{"compound": "H/Ge(100)-(2×1) at one H per dimer atom", "system": "BCl3 adsorbed, 1.28 nm² surface unit cell", "method": "r2SCAN+rVV10", "d(B_ads–H_surf), shortest [angstrom]": 1.44, "adsorption-induced elongation of the molecule's longest-stretched B-Cl bond [%]": 4}